Simulation summary

GeSiC [No. 156]; r2SCAN; (ρλ)_c: 27.12 10⁻¹⁶ Ω m²
Sr₄ZnAu [No. 123]; r2SCAN (remark: doubtful); (ρλ)_c: 15.61 10⁻¹⁶ Ω m²
BaAu3Ga [I4mm], on the lattice of BaAu3Si; r2SCAN; (ρλ)_c: 21.93 10⁻¹⁶ Ω m²
Zr₂NbMo₃ [No. 166]; r2SCAN; (ρλ)_c: 14.12 10⁻¹⁶ Ω m²
ordered Mg₀.₂₅Cd₀.₇₅ [No. 139]; r2SCAN; (ρλ)_c: 8.082 10⁻¹⁶ Ω m²
Ca₂Pd₃Zn [No. 166]; r2SCAN; (ρλ)_c: 14.83 10⁻¹⁶ Ω m²
LaZnSi [No. 129], in the LaZnAl lattice; r2SCAN; (ρλ)_c: 31.35 10⁻¹⁶ Ω m²
BaPdInAl [No. 160]; r2SCAN (remark: doubtful); (ρλ)_c: 27.51 10⁻¹⁶ Ω m²
LaNiGa3 [I4mm]; PBEsol; (ρλ)_c: 14.82 10⁻¹⁶ Ω m²
NiAl2 [I4/mcm]; r2SCAN; (ρλ)_c: 14.60 10⁻¹⁶ Ω m²
IrPtNi2Ge2 [P4mm]; r2SCAN; (ρλ)_c: 15.35 10⁻¹⁶ Ω m²
LaScS₂ [No. 160], in the LaYS₂ lattice; r2SCAN; (ρλ)_c: 64.64 10⁻¹⁶ Ω m²
hcp Sn [No. 194]; AM05; (ρλ)_c: 6.478 10⁻¹⁶ Ω m²
SrCuPtSn2 [I-4m2], on the lattice of SrCuPtGe2; r2SCAN; (ρλ)_c: 11.35 10⁻¹⁶ Ω m²
Hf₃TaPd₂ [No. 99], in the Hf₃ZrPd₂ lattice; PBEsol; (ρλ)_c: 33.48 10⁻¹⁶ Ω m²
SrLaZn₂Ga₂ [No. 164]; r2SCAN; (ρλ)_c: 18.92 10⁻¹⁶ Ω m²
Ag2Si [R-3m]; r2SCAN; (ρλ)_c: 24.54 10⁻¹⁶ Ω m²
Y₂ZrIr₃ [No. 164]; r2SCAN; (ρλ)_c: 13.24 10⁻¹⁶ Ω m²
Sc3GeTe2 [P-3m1]; r2SCAN; (ρλ)_c: 22.52 10⁻¹⁶ Ω m²
Sn₃Cu₂In [No. 187], in the Ag₃Cu₂In lattice; r2SCAN; (ρλ)_c: 10.98 10⁻¹⁶ Ω m²
NbPt2Ag [P4/mmm]; PBEsol; (ρλ)_c: 7.901 10⁻¹⁶ Ω m²
NiCuTe [No. 129]; r2SCAN; (ρλ)_c: 16.08 10⁻¹⁶ Ω m²
ThSi2-type YSi₂ [No. 141]; PBEsol; (ρλ)_c: 10.05 10⁻¹⁶ Ω m²
CoGe₂ [No. 140]; PBEsol; (ρλ)_c: 16.39 10⁻¹⁶ Ω m²
Hf₂In₂N [No. 166], in the Ti₂In₂N lattice; r2SCAN; (ρλ)_c: 17.46 10⁻¹⁶ Ω m²
CuAgSn [No. 129], in the CuInSn lattice; PBEsol; (ρλ)_c: 12.13 10⁻¹⁶ Ω m²
BaRh₂Cu [No. 166]; r2SCAN (remark: doubtful: two programs disagree under PBEsol); (ρλ)_c: 457.6 10⁻¹⁶ Ω m²
TiAu₅ [No. 189]; PBEsol; (ρλ)_c: 8.526 10⁻¹⁶ Ω m²; Poisson's ratio ν_H in the Hill approximation: 0.383; polycrystalline longitudinal elastic wave velocity v_l: 3.698 km s⁻¹; shear sound speed (polycrystalline): 1.612 km s⁻¹; Debye temperature from elastic constants: 212.2 K
Ca5Mg [P4/mmm]; r2SCAN; (ρλ)_c: 16.87 10⁻¹⁶ Ω m²
TiPS [No. 129], in the ZrPS lattice; r2SCAN; (ρλ)_c: 278.6 10⁻¹⁶ Ω m²
ZrCuGe [No. 129]; r2SCAN; (ρλ)_c: 14.67 10⁻¹⁶ Ω m²
CaRh₂Ge₂ [No. 139]; r2SCAN; (ρλ)_c: 14.54 10⁻¹⁶ Ω m²